[GGA-PBE] Sc3SnO (space group Pm-3m): enthalpy of formation = -1.50 eV per atom
[r²SCAN+U] Fe3O3(AsO4) (space group R3m): enthalpy of formation = -1.59 eV per atom
[GGA-PBE] tetragonal CoFeTi2Sb2 (space group P-4m2): mass density = 7.25 g/cc, decomposition energy ΔE_d (compound minus competing phases) = 8 meV/atom, E_coh = 4.82 eV per atom, density of states at the Fermi level = 0.83 per eV per atom
[r²SCAN] CuInCl4 (space group P-42c): mean atomic volume = 26.7 A^3/atom
[r²SCAN+rVV10] KAgPdI6 (space group P-31c): mean atomic volume = 35.4 A^3/atom
[rev-vdW-DF2] trigonal sulfur(IV) chloride (space group P3m1): mean atomic volume = 38.5 A^3/atom
[GGA-PBE] rhombohedral AlRbPCl7 (space group R3): mean atomic volume = 39.3 A^3/atom
[r²SCAN+rVV10] rhombohedral Ti2CO2 (space group R-3m): mass density = 4.22 g/cc, decomposition energy ΔE_d (compound minus competing phases) = 160 meV/atom, E_coh = 6.93 eV per atom
[r²SCAN] Fe2SnS4 (space group I4): mass density = 3.75 g/cc, decomposition energy ΔE_d (compound minus competing phases) = 56 meV/atom, E_coh = 3.96 eV per atom; vs expt.: Fe2SnS4 (distorted inverse spinel, I41/a): density = 4.32 g/cm³ (single crystal, X-ray density, X-ray diffraction)
[GGA-PBE] orthorhombic PtSmGe (space group Pnma): mass density = 11.29 g/cc, decomposition energy ΔE_d (compound minus competing phases) = 13 meV/atom, density of states at the Fermi level = 0.52 per eV per atom
[r²SCAN] rhombohedral Ni5Ba6O15 (space group R32): mass density = 6.22 g/cc, decomposition energy ΔE_d (compound minus competing phases) = 11 meV/atom, E_coh = 5.03 eV per atom
[GGA-PBE] cubic V2AlO4 (space group Fd-3m): net magnetic moment μ = 0.00 Bohr magnetons per atom
[r²SCAN] triclinic Sr12O26 (space group P-1): mean atomic volume = 14.5 A^3/atom
[r²SCAN] monoclinic FeCuLa2O6 (space group P2_1/c): mass density = 6.95 g/cc, decomposition energy ΔE_d (compound minus competing phases) = 15 meV/atom, E_coh = 5.88 eV per atom
[r²SCAN] KNiF5 (space group P21): net magnetic moment μ = 0.00 Bohr magnetons per atom
[r²SCAN+rVV10] hexagonal CrBa3S5 (space group P6_3/mcm): enthalpy of formation = -1.90 eV per atom